HSE06-D3(BJ)//r2SCAN+rVV10 run on amorphous SiO₂ with 4.1×10¹⁴ OH/cm², bis(ethylbenzene)molybdenum adsorbed on a full inhibitor layer of trimethoxy(propyl)silane (bound by Si(nPr)(OMe)3 + H* → SiC5H13O2* + CH4O; 2.8 per nm²), less one molecule per cell,, 1.45 nm² cell (remark: not checked against measurements; one patch of a glass that a learned potential made; the slab has a lower form) finished: molecular adsorption energy, E(surface + molecule) − E(surface) − E(molecule) = -0.93 eV
optB88-vdW//rev-vdW-DF2 run on bond scission of adsorbed CH₃C(O)CC(CH₃)O that gives CH₃C(O)CC(CH₂)O* and H* on molybdenum (110) (remark: the same calculation in rev-vdW-DF2 missed its lab check) finished: activation barrier relative to the adsorbed reactant = 0.73 eV
LAK on r2SCAN geometries run on a-InGaZnO₄ (low density, 5.53 g/cc), H atom (neighbours Zn at 1.76 Å (which has 3 O), In at 1.91 Å (4 O); nearest O at 2.64 and 2.75 Å) at an O vacancy holding two H (charge +2; as one H on metal and a hydroxyl; the missing O was bonded to 1 In, 1 Ga and 1 Zn; nearest metals Zn at 1.9 Å, In at 2.1 Å, Ga at 2.7 Å, Zn at 3.4 Å and Zn at 3.4 Å) (remark: such values missed their lab check, which had only other elements; a learned potential made the glass) finished: quadrupolar coupling C_Q(²H) = 0.053 MHz, EFG tensor asymmetry = 0.30
r2SCAN + T-matrix and Boltzmann transport run on alpha-Al2O3 (R-3c), P on Al's site, charge -2, P relaxed off the site, no free-carrier scattering, 1e20 defects/cm³, 300 K, relaxation-time approximation (remark: this method missed its lab check on dopants that give free carriers; the defect's scattering is probably a little low) finished: frequency below which phonons carry 50% of the heat = 3.9 THz, phonon mean free path at 50% cumulative thermal conductivity = 52 nm
rev-vdW-DF2 run on surface reaction of acac ligands with adsorbed NH₃ to adsorbed Hacac and NH₂ on Ru(0001), Hacac: acetylacetone (enol), acac: acetylacetonate finished: length of the breaking N-H bond in the transition state = 1.87 Å, d_TS(O-H), forming bond = 1.01 Å, magnitude of the imaginary frequency at the transition state in the rigid-slab approximation = 195 cm-1, Bader charge on the adsorbate in the transition state (net) = -1.07 e, E_ZPE(TS) − E_ZPE(IS) = -0.08 eV
PBEsol ΔSCF on r2SCAN geometries run on diamond cubic Si, complex formed by tellurium at a substitutional site and tin at a substitutional site (TeSi–SnSi), charge +2, atom: Sn with 3 Si at 2.52 Å and 1 Te at 2.83 Å, part of the defect (remark: such values missed their lab check, which had only other elements; one k-point can split like atoms by about 0.3 eV) finished: Sn 3d XPS chemical shift vs. Sn on the Si site (q = 0) = 1.10 eV
r²SCAN run on TaLiO₃ (R3c, rhombohedral), LiNbO3-type structure, in shear on (0001) along [-1100], other stresses relaxed finished: strain normal to the shear plane at 1.4% shear strain = 0.0 %, strain normal to the shear plane at 3.5% shear strain = 0.1 %, strain normal to the shear plane at 7% shear strain = 0.3 %, strain normal to the shear plane at 10.5% shear strain = 0.9 %, strain normal to the shear plane at 14% shear strain = 1.6 %
LDA on r2SCAN+rVV10 geometries run on freestanding HfO₂ membrane with (110) faces and 4 cation layers, derived from the tetragonal P42/nmc polymorph, indexed on a 3.6 × 3.6 × 5.2 Å cell, bare, held to its symmetry (remark: not checked against measurements) finished: bulk energy difference ΔE, parent phase minus monoclinic (P21/c) phase = 114.6 meV per cation
r2SCAN with semicore states run on amorphous In-Ga-Zn oxide (In:Ga:Zn = 1:3:6), O atom (bonded to 1 In, 1 Ga and 1 Zn at 1.87 to 2.20 Å), defect-free, quenched sample 2 (remark: such values missed their lab check; a learned potential made the glass) finished: ¹⁷O quadrupole coupling constant (C_Q) = 4.16 MHz
r2SCAN with semicore states run on amorphous indium gallium zinc oxide with an atomic ratio of In:Ga:Zn = 4:1:1, In atom (bonded to 4 O at 2.03 to 2.08 Å), defect-free, quenched sample 1 (remark: such values missed their lab check, which had only other elements; a learned potential made the glass) finished: ¹¹⁵In nuclear quadrupole coupling constant (C_Q) = 141 MHz
ωB97X-D3(BJ) run on gaseous Rh(dmae)2⁺, singlet, cation of: bis(2-dimethylaminoethoxo)rhodium finished: r(Rh-O) (center to ligand) = 1.837 Å, r(Rh-N) (center to ligand) = 2.093 Å, N–Rh–N angle = 176 °, min ∠N-Rh-O = 86 °, widest N–Rh–O angle = 93 °, O–Rh–O angle = 146 °
r2SCAN+rVV10 run on single Mo adatom on a single pseudomorphic layer of Zn on Cu(111) (remark: functionals disagree on its spin; the added element's arrangement is assumed) finished: d(ad–Zn), shortest, most stable site = 2.44 Å, adsorption height at the most stable site, measured from the clean surface's topmost atom = 1.85 Å, net atomic charge from Bader analysis at the most stable site = 0.31 e, absolute value of the Hirshfeld-projected spin moment on the adatom, most stable site = 3.63 Bohr magnetons
r2SCAN+rVV10 run on Zr adatom on a free-standing 1H-MoSe₂ monolayer with a V_Se2 column vacancy (top and bottom Se of the same column missing), at the transition state for passing through finished: atom-to-midplane distance of the sheet = 0.85 Å, net Bader charge of Zr = 1.30 e, Zr magnetic moment (Hirshfeld) = 0.00 Bohr magnetons, total magnetic moment = 0 Bohr magnetons, closest Zr–Mo distance = 2.58 Å, closest Zr–Se distance = 2.71 Å
r²SCAN run on amorphous indium gallium zinc oxide with an atomic ratio of In:Ga:Zn = 10:1:1, O atom (bonded to 3 In; 3.31 Å from the defect) at an O vacancy holding one H (charge -1; as H on metal; the missing O was bonded to 3 In; nearest metals In at 2.1 Å, In at 2.1 Å, In at 3.1 Å, In at 3.6 Å and Ga at 3.7 Å) (remark: not checked against measurements; a learned potential made the glass; it may ionize in a larger cell; metals trap two of the electrons, and in HSE06 such forms are almost never as stable as charge +1; includes a lasting rearrangement of the glass; without the cell's charged background, about 0.2 eV higher per unit of positive charge; with the core hole its sign may differ) finished: O 1s XPS binding energy shift (initial-state approximation) referenced to the mean of all O sites in the defect-free film = -0.04 eV, initial-state contribution to the O 1s binding energy shift, referenced to the same atom with no defect present = -0.04 eV